near-interface In vacancy at Al2O3 on cation-terminated In0.5Ga0.5As(001), 6.4 Å into the In0.5Ga0.5As from interface 2, the lower cation-terminated (001) face of In0.5Ga0.5As against Al2O3, at a site bonded to 4 As by DFT-r2SCAN (remark: one site in one model; one charge is only metastable; the defect moves or rebonds away from this site; the same calculation in HSE06 missed its lab check) -> transition level above valence band of In0.5Ga0.5As (+3/+2) 0.38 eV, transition level above valence band of In0.5Ga0.5As (+3/+1) -0.05 eV, transition level above valence band of In0.5Ga0.5As (+2/+1) -0.48 eV, transition level above valence band of In0.5Ga0.5As (+1/0) 0.43 eV